DFT results

crystal & symmetry & functional & remark & alloy formation enthalpy from the Ibam parent compounds Na2BeS2 and Li2BeS2 [meV per atom] \\
\hline
Na3LiBe2S4 & No. 8 & HISS & doubtful: it includes the strain energy of another functional's geometry & 15.38 \\